DFT results

Rb2Nb3O5Cl7 in C2/c was studied in DFT-r2SCAN, where its closest Nb–O contact distance equals 1.78 angstrom, its closest Nb–Cl contact distance equals 2.40 angstrom and its closest Rb–Cl contact distance equals 3.31 angstrom. Within DFT-r2SCAN, Al2IrNiFe2Mn2 in P-4m2 is found to have a closest Fe–Al contact distance of 2.48 angstrom, a closest Mn–Fe contact distance of 2.48 angstrom, a closest Ni–Al contact distance of 2.48 angstrom and a closest Mn–Ir contact distance of 2.60 angstrom. Within DFT-r2SCAN, CuPt12Ni6 in R-3 is found to have a closest Ni–Pt contact distance of 2.62 angstrom and a closest Pt–Cu contact distance of 2.72 angstrom. Within DFT-r2SCAN, Ti3LaSrLiO9 in P3m1 is found to have a closest Ti–O contact distance of 1.85 angstrom, a closest Li–O contact distance of 2.09 angstrom, a closest La–O contact distance of 2.59 angstrom and a closest Sr–O contact distance of 2.67 angstrom. Ba2AgIn3Ge4 in P-4m2 was studied in DFT-r2SCAN, where its closest In–Ge contact distance equals 2.69 angstrom, its closest Ag–Ge contact distance equals 2.81 angstrom and its closest Ba–Ge contact distance equals 3.65 angstrom. Within DFT-r2SCAN, Zr2Rh2Ag in P4/mbm is found to have a closest Zr–Rh contact distance of 2.67 angstrom and a closest Rh–Ag contact distance of 2.93 angstrom. AlAgLa4 in P4/mmm was studied in DFT-r2SCAN, where its closest La–Al contact distance equals 3.28 angstrom and its closest La–Ag contact distance equals 3.30 angstrom. CuPbAs2O7 in P21/c was studied in r2SCAN+U, where its closest As–O contact distance equals 1.66 angstrom, its closest Cu–O contact distance equals 1.96 angstrom and its closest Pb–O contact distance equals 2.49 angstrom. Within DFT-r2SCAN, ScCo2ZnGe2 in P-3m1 is found to have a closest Co–Ge contact distance of 2.38 angstrom, a closest Co–Zn contact distance of 2.47 angstrom and a closest Sc–Ge contact distance of 2.81 angstrom. Sn3AuLa3 in C2/m was studied in DFT-r2SCAN, where its closest Au–Sn contact distance equals 2.79 angstrom, its NN Sn–Sn separation equals 3.04 angstrom and its closest La–Sn contact distance equals 3.26 angstrom. ZnTh2 in I4/mcm was studied in DFT-r2SCAN, where its NN Zn–Zn separation equals 2.76 angstrom and its closest Th–Zn contact distance equals 3.19 angstrom. Within DFT-r2SCAN, Pd2TaTi in P4/mmm is found to have a closest Ti–Pd contact distance of 2.78 angstrom and a NN Ta–Ta separation of 2.81 angstrom.